DFT results

SbB5N6 (space group R32, #155) | LDA (remark: doubtful) | density of states within about 0.4 eV of the Fermi level: 0.351 states/eV per atom
B4N3As (space group Pmm2, #25), +0.5% equibiaxial strain in (100) | PBEsol | longest distance from B to its first shell of neighbours: 1.687 Å | strain normal to the (100) plane: -0.283 %